| Formula | Symmetry | System | Method | Remark | Result | experimental value |
|---|---|---|---|---|---|---|
| WO3 | P212121 | S substituting for O (site 3 of 3), 1 in 24 | B3LYP+SOC | - | computed largest energy gap near the Fermi level 2.069 eV; computed E$_{gap}$ (HOMO-LUMO) 2.069 eV | WO3 (P21/c): band gap = 2.7 eV (n-type) |
| orthorhombic TaCoGe | Pnma | - | DFT (PBEsol) | - | density of states within about 0.4 eV of the Fermi energy 0.527 states/eV per atom | - |
| monoclinic Mg$_{2}$ZnCd$_{3}$Se$_{4}$Te$_{2}$ | Cm | - | MACE-MPA-0 (machine-learned potential) | - | volume 30.1 Å^3/atom | - |
| cubic NbCo$_{4}$Cu | F-43m | - | DFT (r2SCAN) | - | a 6.632 Å | - |
| SrCaSn2Te4 | P2/m | neutral Sn vacancy (site 1 of 2), 32-atom cell, from the pure elements | hybrid DFT (HSE06) | doubtful: it includes the strain energy of another functional's geometry | ΔE$_{f}$ 1.85 eV | - |
| In8Te3Se3S2 | Pm | neutral S-on-Se antisite (site 3 of 3), 32-atom cell, from the pure elements | DFT (r2SCAN) | doubtful: it includes the strain energy of another functional's geometry | ΔE$_{f}$ -0.09 eV | - |
| orthorhombic Mg$_{2}$Cd$_{3}$S$_{4}$Se | Imm2 | - | PET-OMat-S (machine-learned potential) | - | bulk modulus K 52 GPa | - |
| tetragonal La$_{2}$InSi$_{2}$ | P4/mbm | Ga at the Si position, sublattice concentration 1/12 | DFT (r2SCAN) | - | substitutional energy 0.07 eV | - |
| triclinic Ga$_{7}$BAs$_{4}$Sb$_{4}$ | P1 | Ge at the As position (site 1 of 4), sublattice concentration 1/8 | hybrid DFT (HSE06) | - | computed largest energy gap near the Fermi level 0.343 eV; computed E$_{gap}$ (HOMO-LUMO) 0.000 eV | - |
| tetragonal Zr$_{4}$AuIn$_{3}$ | P4/mmm | - | DFT (r2SCAN) | - | a 3.134 Å; unit-cell parameter c 17.33 Å | - |
| monoclinic ScBiS$_{3}$ | P2$_{1}$/m | Sb at the S position (next to 3 Bi), sublattice concentration 1/24 | DFT-LDA | - | total spin magnetic moment of the cell 1 Bohr magnetons; largest single-site spin moment (m$_{max}$) 0.683 Bohr magnetons | - |
| LuHOSe | P21/m | (100) surface, 15.2 Å film | DFT (PBEsol) | - | computed E$_{g}$ (direct) 2.666 eV | - |
| (110)-oriented tetragonal Mg$_{3}$Y$_{2}$ surface | P4/mmm | thickness t = 7.9 Å | r²SCAN+D3(BJ)-ATM | - | density of states within about 0.2 eV of the Fermi energy 1.000 states/eV per atom | - |
| orthorhombic RbCuMnTe$_{2}$ | F222 | - | DFT-LDA | - | magnetic moment 1.00 μB/atom | - |
| spinel Mg$_{2}$VO$_{4}$ | - | Ga at the vanadium position, sublattice concentration 1/4 | DFT-LDA | - | density of states within about 0.4 eV of the Fermi energy 0.296 states/eV per atom; spin polarization near the Fermi level 81.08 %; total spin magnetic moment of the cell 2.007 Bohr magnetons; largest single-site spin moment (m$_{max}$) 0.710 Bohr magnetons | - |
| orthorhombic NbCo$_{3}$Ni$_{3}$Al | Amm2 | neutral Ni-on-Al antisite defect, 32-atom supercell | DFT (r2SCAN) | - | density of states within about 0.4 eV of the Fermi energy 0.765 states/eV per atom; spin polarization near the Fermi level -45.72 %; total spin magnetic moment of the cell 16.11 Bohr magnetons; largest single-site spin moment (m$_{max}$) 1.414 Bohr magnetons | - |
| rhombohedral Rh$_{2}$NiAl$_{4}$ | R-3m | - | hybrid DFT (HSE06) | doubtful: it includes the strain energy of another functional's geometry | formation energy per atom -0.98 eV/atom | - |
| ε-InSe | - | Nb at the Se position (site 2 of 2), sublattice concentration 1/16 | r²SCAN+rVV10 | doubtful: the moment doesn't fit the electron count, so bands are partly filled on this k-mesh | total spin magnetic moment of the cell 0.778 Bohr magnetons; largest single-site spin moment (m$_{max}$) 0.734 Bohr magnetons | - |
| triclinic LuAlNb$_{2}$O$_{8}$ | P1 | Ti at the Nb position (6-fold site), sublattice concentration 1/6 | DFT (r2SCAN) | - | substitutional energy 1.75 eV | - |
| tetragonal BaPdZnSb$_{2}$ | P4/nmm | - | vdW-DF2 | - | density of states within about 0.2 eV of the Fermi energy 0.287 states/eV per atom | - |
| (010)-oriented orthorhombic Fe$_{3}$Al$_{2}$ surface | Fdd2 | thickness t = 6.1 Å | DFT (r2SCAN) | doubtful: the cells may differ in a second way, such as a distortion that only some of them made, so their differences needn't come from the stated change | density of states within about 0.2 eV of the Fermi energy 0.654 states/eV per atom; spin polarization near the Fermi level -41.84 %; largest single-site spin moment (m$_{max}$) 2.657 Bohr magnetons | - |
| orthorhombic Li$_{2}$FeBr$_{4}$ | Cmmm | - | hybrid DFT (HSE06) | - | computed E$_{gap}$ (HOMO-LUMO) 3.352 eV; largest single-site spin moment (m$_{max}$) 3.703 Bohr magnetons | - |
| triclinic Ba$_{2}$Se$_{3}$S | P1 | P at the Se position (site 2 of 3), sublattice concentration 1/18 | WC | doubtful: it includes the strain energy of another functional's geometry | substitutional energy 1.24 eV | - |
| trigonal Ba$_{6}$Pt$_{2}$Au | P-31m | neutral Pt vacancy, 27-atom supercell | DFT (PBEsol) | - | density of states within about 0.4 eV of the Fermi energy 0.731 states/eV per atom | - |
| TiV2 | - | (110) film, about 9 Å thick, with Sc for the outermost Ti | hybrid DFT (HSE06) | - | density of states within about 0.2 eV of the Fermi energy 1.030 states/eV per atom | - |
| Mg4Ag5Zn | - | (110) film, about 9 Å thick, with In for the outermost Mg | HSE12s | - | computed VBM–CBM gap 0.00 eV | - |
| orthorhombic Ga$_{2}$Al$_{3}$As$_{3}$Sb$_{2}$ | Imm2 | - | DFT (r2SCAN) | - | electron effective mass m* 0.13 m0 | - |
| monoclinic Ca$_{4}$Sn$_{8}$Bi$_{5}$Sb$_{3}$ | Cm | - | DFT (PBEsol) | doubtful | density of states within about 0.4 eV of the Fermi energy 0.449 states/eV per atom | - |
| rhombohedral Sb$_{2}$Se$_{2}$Te | R-3m | vanadium at the Sb position, sublattice concentration 1/14 | r²SCAN+rVV10 | - | a 4.092 Å; unit-cell parameter c 29.56 Å; doped-site bond distance d$_{avg}$, averaged over the 6 nearest neighbours 2.733 Å; volume change per atom -1.886 % | - |
| (10-10)-oriented trigonal Pt$_{3}$Pd$_{2}$Cu surface | P-3m1 | thickness t = 4.7 Å | DFT-LDA | - | density of states within about 0.2 eV of the Fermi energy 1.599 states/eV per atom | - |
| Gd2ZrO5 | Cmcm | (001) surface, 16.3 Å film | DFT (PBEsol) | - | mean NN distance 2.115 Å; slab thickness between the outermost nuclei 14.47 Å; smallest interatomic separation 1.976 Å | - |
| hexagonal Zr$_{5}$Sb$_{3}$ | P6$_{3}$/mcm | neutral Zr self-interstitial, Zr-rich environment, 32 atoms per supercell | hybrid DFT (HSE06) | doubtful: it includes the strain energy of another functional's geometry | ΔE$_{f}$ 1.39 eV | - |